Calculated properties

missing oxygen atom near the interface of o-Hf0.5Zr0.5O2(100) on a-Al2O3, 3.9 Å into the amorphous Al2O3 from interface 2, at a site bonded to 3 Al by HISS (remark: one site in one model; a nearby site is lower; a lower state of another sort isn't counted; includes a wider rearrangement of the stack; not converged with the cell's size; a lower structure may be missing; the same calculation in HSE06 missed its lab check) → effective correlation energy U (negative for negative-U behavior), charge state +1 -1.72 eV
iridium(IV) oxide (P4_2/mnm), Mn diffusing by the vacancy mechanism, on Ir's site, paired with a vacancy of Ir, rich limits set by the pure elements or spontaneous vacancies, ignoring other compounds by r2SCAN meta-GGA (remark: this method missed its lab check; a saddle isn't fully relaxed; a lower path may be missing; diffusion in real samples may be far faster) → E_a for diffusion, equilibrium c_v, Ir-rich 8.41 eV, E_a for diffusion, equilibrium c_v, O-rich 5.56 eV